We ran r²SCAN+rVV10 on a gain peak (mostly the antisymmetric deformation of CH3 bonded to N; the 2nd highest in wavenumber of 3 such) in the infrared difference spectrum (after less before, reacting groups only, field normal to the surface, 20 cm-1 line width) of the step Hf(NEtMe)4 → Hf(NEtMe)3* + NEtMe* on bare buckled-dimer Si(100)-p(2×2) surface (1.2 nm² supercell) (remark: the product may have lower forms) and found that its harmonic vibrational frequency is 1448 cm^-1. We ran r²SCAN+rVV10 on the band of the bend of OH bonded to two Al (the 4th highest in wavenumber of 4 such; 4 modes per cell) at the reacting site before the step O-H* + O-MoF5* → (O)2MoF4* + HF (earlier: MoF6 binds at O-H and loses F as HF) on hydroxylated α-Al2O3(0001) (15.3 bridging OH/nm²) (1.4 nm² supercell) (remark: such values missed their lab check in r2SCAN+rVV10; less sure, as it couples to atoms that were held) and found that its intensity-weighted band center in the harmonic approximation is 678 cm^-1. We ran RPBE at r²SCAN's lattice on interstitial O next to interstitial O in 4H-SiC (P63mc) (4H polytype, charge 0, Cs symmetry, local vibrational mode: the highest of 4) and found that its harmonic frequency is 1133 cm^-1. We ran ωB97X-D3(BJ) on gaseous ZrClBr⁺ (doublet, cation of: bromochlorozirconium) and found that its ω_harm (mode 1 of 3, numbered by increasing wavenumber) is 80 cm^-1, its ω_harm (mode 2 of 3, numbered by increasing wavenumber) is 346 cm^-1 and its ω_harm (mode 3 of 3, numbered by increasing wavenumber) is 472 cm^-1. When the band of the bend of OH bonded to Si (mixed with the Si-O stretch of OH bonded to Si; motion of the slab's own bonds; the 2nd highest in wavenumber of 4 such; one mode per cell) at the reacting site before the step O-H* + SiMe2(NMe2)2 → O-SiMe(NMe2)2* + CH4 on amorphous SiO2 with 4.1 OH per nm² (1.5 nm² cell) is calculated with r²SCAN+rVV10 (remark: such values missed their lab check in r2SCAN+rVV10; one small patch, and a learned potential made the glass), the harmonic vibrational frequency is 1063 cm^-1. When the band of the bend of SiH bonded to two Ge (the higher in wavenumber of 2 such; one mode per cell) at the reacting site after the step Cl* + H* → HCl(g) (with both atoms from the first of two neighbouring top atoms that aren't dimerised (SiH-Cl and SiH-H); each site atom also has an outer H) on otherwise H-covered Ge(001)-2×1, with its top layer of Si (2.6 nm² cell) is calculated with rev-vdW-DF2 (remark: the product may have lower forms), the harmonic vibrational frequency is 606 cm^-1. We ran rev-vdW-DF2 on the band of the torsion of CH3 bonded to N (mixed with the torsion of CH3 bonded to C; one mode per cell) at the reacting site after the step N-H* + Hf(NEtMe)4 → N-Hf(NEtMe)3* + HNEtMe on (10-10) surface of AlN with one NH2 group bonded to each outermost aluminum and one hydrogen atom to each outermost nitrogen (0.9 nm² supercell) (remark: the product may have lower forms; less sure, as it couples to atoms that were held) and found that its harmonic vibrational frequency is 301 cm^-1. We ran r²SCAN on a H interstitial (H_i) in rock-salt magnesium oxide (charge +1, C3v symmetry, local vibrational mode: the highest of 2, mainly a stretch of O-H) and found that its harmonic frequency is 3454 cm^-1, its harmonic LVM frequency ω after D-for-H substitution at the defect is 2520 cm^-1 and its harmonic wavenumber after ¹⁶O → ¹⁸O isotopic substitution of one oxygen atom 0.97 Å from the defect's hydrogen is 3442 cm^-1. We ran r²SCAN+rVV10 on the band of the twist of CH2 bonded to C and S (mixed with the rock of CH3 bonded to C; the higher in wavenumber of 2 such; one mode per cell) at the reacting site after the step EtSH → SEt* + H* (EtSH dissociates at a bond to H) on bare Cu(111) (0.9 nm² cell) (remark: such values missed their lab check in r2SCAN+rVV10; the product may have lower forms) and found that its harmonic vibrational frequency is 1242 cm^-1 and its harmonic wavenumber ν̃ of the deuterated analogue (D instead of H) is 971 cm^-1. We ran ωB97X-D3(BJ) on gaseous Ir(CO) (name: carbonyliridium) and found that its ω_harm (mode 1 of 4, numbered by increasing wavenumber) is 437 cm^-1, its ω_harm (mode 2 of 4, numbered by increasing wavenumber) is 438 cm^-1, its ω_harm (mode 3 of 4, numbered by increasing wavenumber) is 604 cm^-1 and its ω_harm (mode 4 of 4, numbered by increasing wavenumber) is 2124 cm^-1. We ran GGA-PBEsol on the band of the torsion of OH bonded to Zr (3 modes per cell) on hydroxylated m-ZrO2(-111) with 2.3 terminal OH, 2.3 bridging OH and 2.3 adsorbed H2O per nm² (1.3 nm² supercell) (remark: such values missed their lab check in r2SCAN+rVV10) and found that its intensity-weighted band center in the harmonic approximation is 593 cm^-1. When gaseous AsBr3⁻ (doublet, anion of: arsenic tribromide) is calculated with ωB97X-D3(BJ), the ω_harm (mode 1 of 6, numbered by increasing wavenumber) is 16 cm^-1, the ω_harm (mode 2 of 6, numbered by increasing wavenumber) is 67 cm^-1, the ω_harm (mode 3 of 6, numbered by increasing wavenumber) is 93 cm^-1, the ω_harm (mode 4 of 6, numbered by increasing wavenumber) is 155 cm^-1, the ω_harm (mode 5 of 6, numbered by increasing wavenumber) is 164 cm^-1 and the ω_harm (mode 6 of 6, numbered by increasing wavenumber) is 298 cm^-1.